tetragonal scandium titanium tantalum oxide (ScTiTaO6) (P4_2nm), (100) face, slab thickness = 7.1 Å; SevenNet-0+D3(BJ) (machine-learned potential); specific surface energy 1.23 J m⁻²
monoclinic lead titanium oxide (Pb2Ti3O8) (C2/m), (110) face, slab thickness = 10.6 Å; MACE-MPA-0 (machine-learned potential); specific surface energy 0.44 J m⁻²
Ti3VAl2N2 (P3m1), (11-20) surface, 4.4 Å film; r²SCAN+D3(BJ); specific surface energy 2.68 J m⁻²
tetragonal cesium ruthenium oxide (Cs4RuO4) (I4/m), (100) face, slab thickness = 17.0 Å; WC (remark: not the ground state; doubtful: it includes the strain energy of another functional's geometry); specific surface energy 0.37 J m⁻²
rhombohedral potassium lanthanum sulfide (KLaS2) (R-3m), (11-20) face, slab thickness = 10.6 Å; LDA (remark: doubtful: it includes the strain energy of another functional's geometry); specific surface energy 0.82 J m⁻²
monoclinic Fe-Ni compound Fe5Ni7 (C2/m), (100) face, slab thickness = 10.5 Å; EAM (force field); specific surface energy 1.73 J m⁻²
tetragonal Mg-Fe-Rh compound Mg4FeRh5 (P4/mmm), (101) face, slab thickness = 9.0 Å; MACE-MPA-0 (machine-learned potential); specific surface energy 1.90 J m⁻²
CdZn2O3 (Cc), (010) surface, 10.1 Å film; r²SCAN+D4; specific surface energy 1.20 J m⁻²
Hf4RuZn3 (P4/mmm), (110) surface, 4.6 Å film; PBEsol; specific surface energy 1.99 J m⁻²
monoclinic Pb2HgO2Cl2 (C2/m), (010) face, slab thickness = 7.8 Å; r2SCAN; specific surface energy 0.34 J m⁻²
BaMnRhP2 (I-4m2), (100) surface, 5.9 Å film; HSE06 (remark: doubtful: it includes the strain energy of another functional's geometry); specific surface energy 0.47 J m⁻²
orthorhombic ordered GaP0.4Sb0.6 (Imm2), (010) face, slab thickness = 10.3 Å; r²SCAN+D3(BJ)-ATM; specific surface energy 0.67 J m⁻²
orthorhombic mercury sulfide (HgS) (Pmn2_1), (100) face, slab thickness = 3.8 Å; r2SCAN; specific surface energy 0.10 J m⁻²
orthorhombic Fe-Ir-Co compound FeIrCo4 (Pmmm), (110) face, slab thickness = 6.2 Å; HSE06 (remark: not the ground state; doubtful: it includes the strain energy of another functional's geometry); specific surface energy 2.13 J m⁻²
hexagonal zirconium palladium silicide (ZrPdSi) (P-62m), (10-10) face, slab thickness = 22.8 Å; PBEsol; specific surface energy 2.50 J m⁻²
CaYCu2Ge2 (P-3m1), (11-20) surface, 8.4 Å film; HSE06 (remark: doubtful: it includes the strain energy of another functional's geometry); specific surface energy 1.29 J m⁻²
trigonal BaSi2 (P-3m1), (10-11) face, slab thickness = 11.6 Å; PBEsol; specific surface energy 0.57 J m⁻²
tetragonal hafnium nickel silicide (HfNi2Si2) (P4/nmm), (100) face, slab thickness = 5.5 Å; LDA (remark: doubtful: it includes the strain energy of another functional's geometry); specific surface energy 2.45 J m⁻²
orthorhombic Co-Ni-Cu compound Co6Ni3Cu (Amm2), (010) face, slab thickness = 12.3 Å; SevenNet-0 (machine-learned potential); specific surface energy 2.03 J m⁻²
BeZnTe2 (Cm), (010) surface, 4.1 Å film; HISS (remark: doubtful: it includes the strain energy of another functional's geometry); specific surface energy 0.28 J m⁻²
TaNbSe8 (P422), (100) surface, 11.8 Å film; r2SCAN; specific surface energy 0.11 J m⁻²
cubic Ti-Ir-Pd-Cu compound TiIrPdCu (F-43m), (110) face, slab thickness = 10.7 Å; r2SCAN; specific surface energy 2.06 J m⁻²
Cs2TeO2F4 (C2/m), (010) surface, 12.5 Å film; SevenNet-l3i5 (machine-learned potential); specific surface energy 0.16 J m⁻²
TiTaZnC (R3m), (11-20) surface, 9.2 Å film; GAM (remark: doubtful: it includes the strain energy of another functional's geometry); specific surface energy 2.46 J m⁻²